Simulation summary

When tetragonal zinc gallium oxide (Zn3GaO4) (space group I-42m) is calculated with r²SCAN, the surface energy of the most stable facet and termination is 0.57 J/m^2 and the Φ (lowest-energy face, lowest-energy termination) is 3.42 eV.

We ran r²SCAN on tetragonal La3AsS2 (space group I4/mmm) and found that its surface energy of the most stable facet and termination is 0.61 J/m^2 and its Φ (lowest-energy face, lowest-energy termination) is 1.96 eV.

When SrLu3Zr8N12 (space group P2/m) is calculated with r²SCAN, the surface energy of the most stable facet and termination is 0.91 J/m^2 and the Φ (lowest-energy face, lowest-energy termination) is 1.78 eV.

When La3Pd4Ge4 (space group Immm) is calculated with r2SCAN+rVV10, the surface energy of the most stable facet and termination is 1.22 J/m^2.

When monoclinic tungsten technetium silicide (W42Tc6Si11) (space group Pm) is calculated with r²SCAN, the surface energy of the most stable facet and termination is 2.45 J/m^2, the Φ (lowest-energy face, lowest-energy termination) is 4.60 eV and the silicon share of the lowest-energy facet viewed down the surface normal is 77 %.

When cubic Mn-Co-Al compound Mn2CoAl (space group F-43m) is calculated with r²SCAN, the surface energy of the most stable facet and termination is 1.86 J/m^2, the Φ (lowest-energy face, lowest-energy termination) is 4.58 eV and the aluminum share of the lowest-energy facet viewed down the surface normal is 53 %.

When monoclinic strontium aluminum germanide (Sr2Al2Ge3) (space group C2/m) is calculated with r²SCAN, the surface energy of the most stable facet and termination is 0.62 J/m^2 and the aluminum share of the lowest-energy facet viewed down the surface normal is 15 %.

When orthorhombic CaNbBO (space group Cmcm) is calculated with r²SCAN, the surface energy of the most stable facet and termination is 0.71 J/m^2.